{"formula": "HfTiMoNi", "sg": "#216", "xc": "r2SCAN", "colour CIELAB (L*)": 79, "colour CIELAB (a*)": 5, "colour CIELAB (b*)": 3, "colour CIELAB (C*)": 6}
{"formula": "K8CaTe6", "sg": "#121", "xc": "r2SCAN+rVV10", "colour CIELAB (L*)": 39, "colour CIELAB (a*)": 4, "colour CIELAB (b*)": -8, "colour CIELAB (C*)": 9}
{"formula": "Mg2Pd2Au", "sg": "#36", "xc": "r2SCAN", "colour CIELAB (L*)": 82, "colour CIELAB (a*)": 5, "colour CIELAB (b*)": 5, "colour CIELAB (C*)": 7}
{"formula": "Ti3AsN2", "sg": "#194", "xc": "r2SCAN", "colour CIELAB (L*)": 84, "colour CIELAB (a*)": 3, "colour CIELAB (b*)": 3, "colour CIELAB (C*)": 4}
{"formula": "TiNiRhGa", "sg": "#216", "xc": "r2SCAN", "colour CIELAB (L*)": 74, "colour CIELAB (a*)": 6, "colour CIELAB (b*)": 0.00, "colour CIELAB (C*)": 6}
{"formula": "CoNi2Pt", "sg": "#119", "xc": "r2SCAN", "colour CIELAB (L*)": 86, "colour CIELAB (a*)": -1, "colour CIELAB (b*)": 1, "colour CIELAB (C*)": 2}
{"formula": "NbRuPd2", "sg": "#51", "xc": "r2SCAN", "colour CIELAB (L*)": 84, "colour CIELAB (a*)": 0.00, "colour CIELAB (b*)": 1, "colour CIELAB (C*)": 1}
{"formula": "Np3Se4", "sg": "#220", "xc": "r2SCAN", "colour CIELAB (L*)": 58, "colour CIELAB (a*)": 3, "colour CIELAB (b*)": 1, "colour CIELAB (C*)": 3}
{"formula": "CaLaAg3", "sg": "#63", "xc": "r2SCAN", "colour CIELAB (L*)": 84, "colour CIELAB (a*)": 0.00, "colour CIELAB (b*)": 7, "colour CIELAB (C*)": 7}
{"formula": "Ca2In8Bi", "sg": "#123", "xc": "r2SCAN", "colour CIELAB (L*)": 90, "colour CIELAB (a*)": -1, "colour CIELAB (b*)": 1, "colour CIELAB (C*)": 1}
{"formula": "La2Ni3SnGe4", "sg": "P-4m2", "xc": "r2SCAN", "colour CIELAB (L*)": 76, "colour CIELAB (a*)": 1, "colour CIELAB (b*)": 2, "colour CIELAB (C*)": 3}
{"formula": "Nb6AuIn", "sg": "#200", "xc": "r2SCAN", "colour CIELAB (L*)": 83, "colour CIELAB (a*)": 2, "colour CIELAB (b*)": 3, "colour CIELAB (C*)": 3}
{"formula": "ScNi2Cu3", "sg": "#191", "xc": "r2SCAN", "colour CIELAB (L*)": 80, "colour CIELAB (a*)": 1, "colour CIELAB (b*)": -1, "colour CIELAB (C*)": 1}
{"formula": "CoTe", "sg": "P63/mmc", "xc": "r2SCAN", "colour CIELAB (L*)": 75, "colour CIELAB (a*)": 2, "colour CIELAB (b*)": 4, "colour CIELAB (C*)": 5}
{"formula": "ZrNiAl2", "sg": "#62", "xc": "r2SCAN", "colour CIELAB (L*)": 77, "colour CIELAB (a*)": 1, "colour CIELAB (b*)": 8, "colour CIELAB (C*)": 8}
{"formula": "Co2AlB2", "sg": "#127", "xc": "r2SCAN", "colour CIELAB (L*)": 68, "colour CIELAB (a*)": 6, "colour CIELAB (b*)": 2, "colour CIELAB (C*)": 6}